Relaxed structures from a DFT study of the reaction MeOH → OMe* + H* (dissociative adsorption) on bare monoclinic HfO2(-111)

They can include metastable forms, forms that only their symmetry keeps from distorting, and reference structures, such as a clean host or a free molecule. Many lattices were held, and may come from another functional. Learned potentials proposed many of the starting structures, and made any amorphous part.

A slab (1 C, 4 H, 36 Hf and 73 O atoms), relaxed in r2SCAN+rVV10 with the first 36 atoms held:
114
Lattice="11.8704 0 0 -4.9449 11.0328 0 0 0 25" pbc="T T F"
O 7.925 3.174 6
O 2.319 6.852 6
O -3.286 10.529 6
O 10.59 0.415 6.448
O 4.985 4.093 6.448
O -0.62 7.771 6.448
O 4.385 0.5 6.553
O -1.22 4.177 6.553
O 5.045 7.855 6.553
O 8.164 0.628 6.949
Hf 9.442 2.306 6.904
O 2.559 4.306 6.949
Hf 3.837 5.984 6.904
O -3.046 7.983 6.949
Hf -1.768 9.662 6.904
O 1.771 1.988 7.136
O 8.036 5.665 7.136
O 2.431 9.343 7.136
Hf 3.791 2.556 7.16
Hf -1.815 6.234 7.16
Hf 4.451 9.911 7.16
Hf 6.25 0.095 7.445
Hf 0.579 0.316 7.425
Hf 0.645 3.773 7.445
Hf 6.844 3.994 7.425
Hf 6.91 7.45 7.445
Hf 1.239 7.671 7.425
O 5.826 2.099 7.943
O 0.221 5.776 7.943
O 6.486 9.454 7.943
O -0.571 2.208 8.154
O 5.695 5.886 8.154
O 0.089 9.564 8.154
O 8.513 3.061 8.492
O 2.908 6.738 8.492
O -2.697 10.416 8.492
O 3.731 2.871 9.129
O -1.871 6.567 9.128
O 4.4 10.246 9.13
O 6.631 0.18 9.507
O 1.028 3.858 9.496
O 7.296 7.538 9.5
O 0.229 0.261 9.73
O 6.491 3.937 9.724
O 0.89 7.63 9.736
Hf 5.488 2.024 10.029
Hf -0.121 5.708 10.025
Hf 6.149 9.381 10.031
O -1.389 4.109 10.201
O 4.882 7.783 10.198
O 4.222 0.426 10.251
Hf -0.284 2.242 10.268
Hf 5.982 5.916 10.269
Hf 0.365 9.61 10.338
Hf 8.538 3.536 10.5
Hf 2.935 7.204 10.471
Hf -2.672 10.885 10.508
O 9.643 1.674 10.566
O 4.032 5.352 10.553
O -1.581 9.032 10.57
Hf 8.379 0.09 10.733
Hf 2.763 3.759 10.731
Hf -2.841 7.432 10.739
O 1.757 1.834 11.044
O 8.023 5.507 11.032
O 2.448 9.189 11.033
O 7.219 1.918 11.277
O 1.616 5.612 11.261
O -3.984 9.283 11.284
O 4.524 2.915 11.621
O -1.084 6.58 11.627
O 5.177 10.242 11.637
O -0.278 2.708 12.275
O 5.988 6.361 12.281
O 0.409 9.959 12.367
O 8.809 3.558 12.621
O 3.204 7.26 12.597
O -2.387 10.935 12.672
O 2.413 3.705 12.795
O -3.216 7.325 12.805
O 3.086 11.019 12.816
Hf 2.124 9.065 13.215
Hf 1.383 1.791 13.325
Hf 7.584 1.982 13.332
Hf 7.678 5.446 13.335
Hf 1.991 5.681 13.321
Hf -3.592 9.338 13.336
O 0.21 0.103 13.626
Hf 4.462 3.257 13.585
O 6.486 3.776 13.645
Hf -1.145 6.893 13.598
Hf 5.126 10.573 13.609
O 0.907 7.461 13.726
O 5.667 1.459 13.848
O 0.088 5.131 13.795
O 6.358 8.819 13.83
Hf -1.209 3.47 13.865
Hf 5.087 7.142 13.872
Hf -0.667 10.904 14.044
O -1.712 8.85 14.117
O 9.454 1.586 14.222
O 3.859 5.295 14.21
O 3.238 1.789 14.251
O -2.338 5.351 14.317
O 3.933 9.017 14.305
O 0.307 2.599 14.77
O 6.597 6.272 14.772
O 1.172 10.002 14.816
H 1.097 9.693 15.722
O -1.195 10.794 15.938
H 2.653 1.314 16.756
C 3.531 0.689 16.967
H 4.395 1.358 17.102
H 3.363 0.162 17.914

A slab (1 C, 4 H, 36 Hf and 73 O atoms), relaxed in r2SCAN+rVV10 with the first 36 atoms held:
114
Lattice="11.8704 0 0 -4.9449 11.0328 0 0 0 25" pbc="T T F"
O 7.924 3.174 6
O 2.319 6.852 6
O -3.286 10.529 6
O 10.59 0.416 6.448
O 4.985 4.093 6.448
O -0.62 7.771 6.448
O 4.385 0.5 6.553
O -1.22 4.177 6.553
O 5.045 7.855 6.553
O 8.164 0.628 6.949
Hf 9.442 2.306 6.904
O 2.559 4.306 6.949
Hf 3.837 5.984 6.904
O -3.046 7.983 6.949
Hf -1.768 9.662 6.904
O 1.771 1.988 7.136
O 8.036 5.665 7.136
O 2.431 9.343 7.136
Hf 3.79 2.556 7.16
Hf -1.815 6.234 7.16
Hf 4.451 9.911 7.16
Hf 6.25 0.095 7.445
Hf 0.579 0.316 7.425
Hf 0.645 3.773 7.445
Hf 6.844 3.994 7.425
Hf 6.91 7.45 7.445
Hf 1.239 7.671 7.425
O 5.826 2.098 7.943
O 0.221 5.776 7.943
O 6.486 9.454 7.943
O -0.571 2.208 8.154
O 5.695 5.886 8.154
O 0.09 9.564 8.154
O 8.513 3.06 8.492
O 2.908 6.738 8.492
O -2.697 10.416 8.492
O 3.746 2.902 9.128
O -1.875 6.59 9.136
O 4.398 10.244 9.133
O 6.637 0.177 9.498
O 1.027 3.862 9.497
O 7.306 7.537 9.506
O 0.221 0.257 9.732
O 6.5 3.948 9.735
O 0.895 7.631 9.728
Hf 5.489 2.027 10.028
Hf 6.159 9.369 10.032
Hf -0.151 5.725 10.065
O 4.211 0.438 10.186
O -1.399 4.102 10.177
O 4.875 7.786 10.183
Hf -0.283 2.253 10.261
Hf 5.996 5.933 10.274
Hf 0.362 9.603 10.271
Hf 8.538 3.541 10.501
Hf 2.941 7.198 10.474
Hf -2.684 10.898 10.481
O 9.641 1.671 10.574
O 4.049 5.352 10.579
O -1.566 9.05 10.595
Hf 8.382 0.09 10.73
Hf 2.762 3.759 10.728
Hf -2.789 7.413 10.812
O 1.753 1.852 11.014
O 8.027 5.522 11.073
O 2.422 9.187 11.051
O 7.215 1.91 11.273
O 1.632 5.603 11.258
O -3.984 9.271 11.293
O 4.511 2.873 11.645
O 5.162 10.227 11.646
O -1.102 6.548 11.659
O -0.262 2.743 12.263
O 6.018 6.435 12.279
O 0.428 10.12 12.29
O 8.813 3.547 12.601
O 3.238 7.276 12.601
O -2.399 10.985 12.585
O 2.424 3.69 12.815
O 3.073 11.028 12.831
O -3.156 7.38 12.934
Hf 2.138 9.079 13.206
Hf 1.379 1.823 13.32
Hf 7.596 2.001 13.326
Hf 7.692 5.461 13.346
Hf 1.981 5.692 13.302
Hf -3.627 9.392 13.337
O 0.901 7.502 13.518
O 0.195 0.139 13.587
Hf 4.462 3.244 13.607
O 6.473 3.787 13.607
Hf 5.111 10.592 13.615
O 0.102 5.151 13.822
Hf -0.645 10.89 13.782
O 5.701 1.448 13.891
Hf -1.209 3.495 13.857
Hf -1.137 6.923 13.882
Hf 5.089 7.151 13.875
O 6.341 8.856 13.893
O 9.461 1.595 14.214
O 3.864 5.287 14.192
O -1.774 9.159 14.234
O 3.256 1.701 14.295
O 9.508 5.265 14.324
O 3.894 9.041 14.314
O 0.312 2.608 14.764
O 6.582 6.261 14.776
O 0.908 9.863 14.848
H 0.564 9.114 15.367
O -0.711 7.132 15.792
H 0.892 6.136 16.648
H -0.654 5.266 16.692
C -0.198 6.266 16.759
H -0.388 6.66 17.765
